CdPb3Se4 (Pm-3m, #221) by PET-OMat-S (machine-learned potential) (remark: doubtful: the cell and its end members may not have kept one structure) -> energy of mixing from PbSe and CdSe in the Fm-3m structure 35.05 meV/atom
CdPbSe2 (C2/m, #12) by HSE06 (remark: doubtful: it includes the strain energy of another functional's geometry) -> energy of mixing from PbSe and CdSe in the Fm-3m structure -8.055 meV/atom
Cd3PbSe4 (Pm-3m, #221) by HSEsol (remark: doubtful: the cell and its end members may not have kept one structure) -> energy of mixing from PbSe and CdSe in the Fm-3m structure 48.64 meV/atom